Simulation summary

V3PO7 (R3m); SevenNet-l3i5 (machine-learned potential); B_0: 131 GPa
BeAg2SnTe3S (P1); PET-OMat-S (machine-learned potential); B_0: 44 GPa
Ti2MoC3 (Pnma), (001) face, film thickness 4.6 Å; DFT-r2SCAN; surface energy σ: 3.59 J/m2
Sr3BiS4 (I4/mmm), (100) face, film thickness 15.0 Å; MS0; mean density of states in a window of roughly ±0.2 eV centred on E_F: 0.117 states/eV per atom
CoPt2Ni (Pmm2); DFT-r2SCAN; net magnetic moment μ: 0.92 μB/atom
ordered Si0.5Ge0.25Sn0.25 (Fmm2), B_Si, substitution level 1/16; DFT-HSE06 (remark: doubtful); ΔE_sub: 1.17 eV
Cs2PoAt6 (Fm-3m); DFT-PBEsol; B_0: 13 GPa
PtAgCu2 (R-3m); PET-OMat-S (machine-learned potential); cell volume per atom: 14.4 Å3/atom
AgGaAl5 (P4/mmm); PBEsol+D3(BJ); mean density of states in a window of roughly ±0.4 eV centred on E_F: 0.382 states/eV per atom
Ga2AlN3 (P-4m2), neutral Vac_Ga (site 1 of 3), 48-atom simulation cell, with respect to the elemental phases; r2SCAN+D3(BJ) (remark: doubtful: the cell, or its vacuum, may be too small for this result); formation energy: 7.37 eV
TaSn3S6Se2, neutral Vac_Sn (next to 6 S) in a sheet, supercell of 36 atoms; HSEsol; mean density of states in a window of roughly ±0.4 eV centred on E_F: 0.206 states/eV per atom
Sc4Ir3 (R-3m), Ti_Sc (7-fold site), substitution level 1/16; DFT-r2SCAN; ΔE_sub: 0.17 eV
Nb4Ru (C2/m); DFT-PBEsol (remark: without LO-TO splitting); highest phonon wavenumber at q = 0 (without LO–TO splitting): 241 cm-1
Pt3Pd3S11Cl (Cm), near pair; DFT-r2SCAN (remark: doubtful: it includes the strain energy of another functional's geometry); energy change ΔE on forming the pair from isolated defects: 0.158 eV
FeNiB (Pnma), Ga_B, x_Ga = 12.5%; DFT-HSE06; mean density of states in a window of roughly ±0.4 eV centred on E_F: 0.215 states/eV per atom; spin polarization P close to the Fermi level: -28.14 %; net magnetic moment of the simulation cell (spin only): 23.74 Bohr magnetons; maximum atom-resolved spin moment: 3.096 Bohr magnetons
Ce2NiGa10 (I4/mmm), neutral Ni_Ga (site 1 of 4), supercell of 26 atoms; DFT-PBEsol; mean density of states in a window of roughly ±0.4 eV centred on E_F: 1.566 states/eV per atom; maximum atom-resolved spin moment: 0.597 Bohr magnetons
ordered Sr0.5Ca0.5AgO2 (P-1); DFT-PBEsol; cell volume per atom: 14.1 Å3/atom
Pt3Sb2 (Ibam); DFT-r2SCAN; formation enthalpy: -0.38 eV atom⁻¹
ordered PdTeSe0.5S0.5 (P3m1), isolated sheet, 1-layer slab; rev-vdW-DF2; mean density of states in a window of roughly ±0.2 eV centred on E_F: 0.413 states/eV per atom
VPt4 (I4/m), (110) face, film thickness 8.7 Å; rMS-RPBEl; work function φ: 4.92 eV
SrIrIn2 (Cmcm), (001) face, film thickness 16.1 Å; DFT-HSE06 (remark: doubtful: it includes the strain energy of another functional's geometry); surface energy σ: 0.91 J/m2
Y3CoAlS7 (P63), neutral Vac_Y, 24-atom simulation cell, with respect to the elemental phases; DFT-PBEsol; formation energy: 6.18 eV
Ca2MoO5 (C2), (100) surface, 12.9 Å film; DFT-PBEsol; valence band maximum below the vacuum level: 5.47 eV
Rh3Mg2Ga (P4/mmm); DFT-PBEsol; mean density of states in a window of roughly ±0.4 eV centred on E_F: 0.462 states/eV per atom